## Ru₂Pt₃ in R3̄m, rhombohedral, biaxially strained by +1.6% in the (0001) plane
DFT (r2SCAN) results
calculated energy band gap: 0.00 eV

## Cs₃Rb₂CuSb₂ in R3̄m, rhombohedral, sheared by +1.5% between the [0001] and [112̄0] axes
hybrid DFT (HSE06) results
calculated energy band gap: 1.60 eV

## Ba₄MgS₅ in R3̄m, rhombohedral, constrained to the Ba₄MgSe₅ lattice
hybrid DFT (HSE06) results
calculated energy band gap: 3.15 eV

## Cs₃RbTe₂ in P4̄m2, tetragonal, biaxially strained by -1.5% in the (001) plane
vdW-DF3-opt1 results
calculated energy band gap: 1.66 eV

## Na2YInI6 in R3
DD-r2SCANH results
calculated energy band gap: 4.21 eV

## AuCrS₂ in R3̄m, rhombohedral, biaxially strained by +1% in the (101̄0) plane
r2SCAN50 results
calculated energy band gap: 4.53 eV

## chalcopyrite CdGeP₂, biaxially strained by +0.5% in the (001) plane
PBE0 results
calculated energy band gap: 2.29 eV
experiment: unstrained CdGeP2 (I-42d): band gap 1.8 eV

## ZnHg₂SSe₂ in Cmc2₁, orthorhombic
hybrid DFT (HSE06) results
calculated energy band gap: 0.82 eV

## AgCu₃ in Cmmm, orthorhombic
hybrid DFT (HSE06) results
calculated energy band gap: 0.00 eV

## SnSiO₄ in Cmmm, orthorhombic, biaxially strained by -3% in the (001) plane
GW (G₀W₀@r2SCAN) results
calculated energy band gap: 5.29 eV

## rock-salt SrO in Fm3̄m, cubic, uniaxially strained by +2.25% along [001]
DFT (PBEsol) results
calculated energy band gap: 3.16 eV
experiment: unstrained SrO (Fm-3m): band gap 5.8 eV

## MgCN₂ in R3̄m, rhombohedral
GLLB-SC results
calculated energy band gap: 6.24 eV

## W2NbSi6 in Fmmm
DFT (PBEsol) results
calculated energy band gap: 0.00 eV

## GaBP₂ in P4̄m2, tetragonal, uniaxially strained by +1.6% along [100]
evGW@r2SCAN results
calculated energy band gap: 1.54 eV

## Ag4Zn2Si2Se3S5 in P1, +4.5% uniaxial strain along [100], other dimensions held
r2SCAN0 results
calculated energy band gap: 3.28 eV

## MoRu₅Si₄ in P4/mmm, tetragonal
r2SCAN+SOC results
calculated energy band gap: 0.00 eV

## Pb5C4Ge in I-4m2, +1% biaxial strain in the (001) plane, other dimensions held
hybrid DFT (HSE06) results
calculated energy band gap: 0.00 eV

## Sn2HfSiO6 in R3, -3% biaxial strain in the (0001) plane
evGW0@r2SCAN results
calculated energy band gap: 3.09 eV

## Cu₂HgSnS₂Se₂ in Fmm2, orthorhombic
hybrid DFT (HSE06) results
calculated energy band gap: 0.61 eV

## rutile-type ZrO2 in P42/mnm, at 2 GPa
HSEsol results
calculated energy band gap: 5.25 eV
experiment: ZrO2 (phase not stated) at ambient pressure: band gap 5.8 eV

## SrCd₃O₄ in Pm3̄m, cubic
hybrid DFT (HSE06) results
calculated energy band gap: 1.00 eV

## ScMo₅ in C2/m, monoclinic
HSEsol results
calculated energy band gap: 0.00 eV

## GaSc₃N₃As in P3m1, trigonal
SCAN results
calculated energy band gap: 0.00 eV

## Rb₂NaAsF₆ in Fm3̄m, cubic
WC results
calculated energy band gap: 4.58 eV